When NbMoN2 (P3m1, trigonal) is calculated with DFT (PBEsol), the density of states within about 0.4 eV of the Fermi level is 0.391 states/eV per atom.
We ran DFT (PBE) on Sr2TiRuO6 (P4/mbm, tetragonal) (under biaxial strain of +1% in the (001) plane) and found that its density of states within about 0.4 eV of the Fermi level is 0.267 states/eV per atom, its spin polarisation near the Fermi level is -33.01 %, its largest spin moment on one atom is 1.298 μB, its energy relative to the unstrained cell is 2.081 meV/atom and its mean in-plane stress, positive in tension is 2.968 GPa.
When TiTaNbN3 (Pmm2) is calculated with TPSS, the density of states within about 0.4 eV of the Fermi level is 0.432 states/eV per atom.
We ran rev-vdW-DF2 on Ta5W2C7 (R-3m) and found that its density of states within about 0.4 eV of the Fermi level is 0.363 states/eV per atom.
We ran AM05 on T2-Mo5B2Si (external pressure of 10 GPa) and found that its density of states within about 0.4 eV of the Fermi level is 0.589 states/eV per atom.
When ZrWB4 (P-6m2) (on the lattice of NbWB4) is calculated with DFT (PBE), the density of states within about 0.4 eV of the Fermi level is 0.185 states/eV per atom.
We ran r2SCAN+D3(BJ) on ordered NbS1.25Se0.75 (P3m1, trigonal) (+3% biaxial strain parallel to (0001), zero out-of-plane strain) (remark: doubtful) and found that its density of states within about 0.4 eV of the Fermi level is 0.698 states/eV per atom.
When RhPtCu3Al10 (Pm) is calculated with r2SCAN meta-GGA, the density of states within about 0.4 eV of the Fermi level is 0.300 states/eV per atom.
When TaSi2C3 (P3m1, trigonal) (under biaxial strain of -2.4% in the (0001) plane) is calculated with DFT (PBEsol), the density of states within about 0.4 eV of the Fermi level is 0.226 states/eV per atom, the energy relative to the unstrained cell is 19.90 meV/atom and the mean in-plane stress, positive in tension is -11.81 GPa.
We ran SCAN on TlNb4O5F (P4/mmm, tetragonal) and found that its density of states within about 0.4 eV of the Fermi level is 0.203 states/eV per atom.
When In3Al2GaSb3As3 (Cm, monoclinic) is calculated with DFT (PBEsol), the density of states within about 0.4 eV of the Fermi level is 0.092 states/eV per atom.
We ran r2SCAN+rVV10 on CaAgO2 (Cmme, orthorhombic) and found that its density of states within about 0.4 eV of the Fermi level is 0.207 states/eV per atom.
When alpha-Ta5Si3 (I4/mcm, tetragonal) is calculated with DFT (PBE), the density of states within about 0.4 eV of the Fermi level is 0.353 states/eV per atom.
We ran DFT (PBEsol) on V2H (I41/amd, tetragonal) (under biaxial strain of -3% in the (001) plane) and found that its density of states within about 0.4 eV of the Fermi level is 0.690 states/eV per atom and its mean in-plane stress, positive in tension is -14.16 GPa.
When delta-MoN (P63mc, hexagonal) (-3% biaxial strain parallel to (0001), zero out-of-plane strain) is calculated with DFT (PBE), the density of states within about 0.4 eV of the Fermi level is 0.414 states/eV per atom.
We ran DFT (PBEsol) on Pt2NiAg2Cu7 (Pmmm, orthorhombic) (external pressure of 8 GPa) (remark: doubtful: the average over energy may be far from the value at the Fermi level itself, and can even change the other way) and found that its density of states within about 0.4 eV of the Fermi level is 0.453 states/eV per atom.
When Chevrel-phase BaMo6S8 (under biaxial strain of -0.5% in the (0001) plane) is calculated with DFT (PBEsol), the density of states within about 0.4 eV of the Fermi level is 0.540 states/eV per atom, the energy relative to the unstrained cell is 0.323 meV/atom and the mean in-plane stress, positive in tension is -0.683 GPa.
We ran r2SCAN meta-GGA on Nb5MoN6 (P-6m2, hexagonal) and found that its density of states within about 0.4 eV of the Fermi level is 0.173 states/eV per atom.
When D88 Ti5Si3 is calculated with DFT-LDA, the density of states within about 0.4 eV of the Fermi level is 0.674 states/eV per atom.
We ran r2SCAN meta-GGA on ordered Hf0.25Ti0.75Si (P21/m, monoclinic) and found that its density of states within about 0.4 eV of the Fermi level is 0.353 states/eV per atom.
We ran RPBE on MoRuPt4Si6 (Pm, monoclinic) (shear strain of +3.38% between the [010] and [001] directions) and found that its density of states within about 0.4 eV of the Fermi level is 0.290 states/eV per atom.
When CuAl2-type CrSb2 (nonmagnetic calculation) is calculated with DFT (PBE), the density of states within about 0.4 eV of the Fermi level is 1.164 states/eV per atom.
When MnFe6Co (P4/mmm, tetragonal) (P4/mmm site ordering, fraction of unlike pairs = 0%) is calculated with r2SCAN+rVV10, the density of states within about 0.4 eV of the Fermi level is 0.674 states/eV per atom, the spin polarisation near the Fermi level is -52.44 % and the largest spin moment on one atom is 3.299 μB.
When WNbSe2Te2 (P3m1, trigonal) is calculated with DFT-LDA (remark: doubtful), the density of states within about 0.4 eV of the Fermi level is 0.489 states/eV per atom.
When ZrNbO4 (P21/m) is calculated with DFT (PBEsol) (remark: doubtful), the density of states within about 0.4 eV of the Fermi level is 0.541 states/eV per atom.
We ran TPSS on PbSi5C5Sn (P3m1, trigonal) (lattice fixed to that of GeSi5C5Sn) and found that its density of states within about 0.4 eV of the Fermi level is 0.186 states/eV per atom.
We ran DFT (PBE) on Co6TiSiGe5 (P6mm) (-0.75% uniaxial strain along [0001]) and found that its density of states within about 0.4 eV of the Fermi level is 0.717 states/eV per atom, its spin polarisation near the Fermi level is -0.78 % and its largest spin moment on one atom is 0.124 μB.
We ran r2SCAN meta-GGA on NbMo2N3 (P63/mmc, hexagonal) and found that its density of states within about 0.4 eV of the Fermi level is 0.434 states/eV per atom and its energy relative to the P-3m1 order is 2.193 meV/atom.
When unstrained Fe5Si3 (D8_8 (Mn5Si3 type), P63/mcm) is measured, the ordered moment is 1.05 μB (for Fe, 0 K, 4d site). When eta-Fe5Si3 (under biaxial strain of -2% in the (0001) plane) is calculated with PW91, the density of states within about 0.4 eV of the Fermi level is 0.923 states/eV per atom, the spin polarisation near the Fermi level is -29.61 % and the largest spin moment on one atom is 1.616 μB.
When orthorhombic TiNiSi (Pnma, orthorhombic) (under biaxial strain of +1% in the (001) plane) is calculated with r2SCAN meta-GGA, the density of states within about 0.4 eV of the Fermi level is 0.478 states/eV per atom.
When ordered MoGe0.5Si1.5 (Aem2, orthorhombic) is calculated with DFT (PBEsol), the density of states within about 0.4 eV of the Fermi level is 0.140 states/eV per atom.
When LaMn2Li3 (P6/mmm) (-2.4% uniaxial strain along [1-100]) is calculated with PW91, the density of states within about 0.4 eV of the Fermi level is 0.738 states/eV per atom and the largest spin moment on one atom is 3.494 μB.